First-principles data

HSE06 on r2SCAN geometries gives a Ga atom (bonded to 4 O; 3.59 Å from the defect) at an O vacancy holding two H (charge 0; as two H on metals; the missing O was bonded to 2 In, 1 Ga and 1 Zn; nearest metals In at 2.0 Å, Ga at 2.3 Å, In at 2.5 Å, Zn at 2.5 Å and Zn at 3.4 Å) in amorphous InGaZnO4 of low density (4.75 g/cm³) (remark: such values missed their lab check; a learned potential made the glass) a ⁷¹Ga QCC (C_Q) of 23.8 MHz.
r2SCAN+rVV10 gives Bi-doped antipolar orthorhombic Pbca Hf0.5Zr0.5O2 with 12.5% Bi on the cation sites and 3.12% charge-compensating O vacancies on the O sites (relaxed lattice parameters and positions (zero stress), one Hf14Zr14Bi4O62 SQS, no configurational averaging) a CN_eff(Bi) of 5.9, an average bond length of Bi of 2.306 Å, a CN_eff(Hf) of 6.7, an average bond length of Hf of 2.131 Å, a CN_eff(Zr) of 6.5 and an average bond length of Zr of 2.144 Å.
RPBE//r2SCAN+rVV10 gives the etch step (*O)3SiH + HF(g) → (*O)2SiHF + *OH (HF breaking the Si-O back bond) on hydroxylated α-cristobalite SiO2(101) (4.9 OH/nm², single silanols) (1.63 nm² slab model) (remark: not checked against measurements) an energy change on adsorption of the intact reactant (negative if bound) of -0.39 eV, a reaction energy from separated reactants to product of 0.53 eV and a reaction energy ΔE at the best site identified (product minus isolated reactants) of -0.07 eV.
RPBE on rescaled PBEsol geometries gives the Ag solute atom at the (111) surface of Ni in Fm-3m, No. 225 (unreconstructed stepped (332) slab, type-B close-packed step edge with a triangular microfacet, terraces 11.3 Å across, 7.3 Å of step per Ag atom) (remark: not checked against measurements) an energetic preference for the best step site over the best terrace site (positive for accumulation at steps) of 0.38 eV, a step energy change Δβ per unit length (Ag moved from terrace to step) of -50 meV/Å, a log₁₀(θ_step/θ_terrace) for the most favorable step and terrace sites in the dilute Boltzmann limit at 25 °C of 6.4, a log₁₀(θ_step/θ_terrace) for the most favorable step and terrace sites in the dilute Boltzmann limit at 200 °C of 4.0 and a log₁₀(θ_step/θ_terrace) for the most favorable step and terrace sites in the dilute Boltzmann limit at 400 °C of 2.8.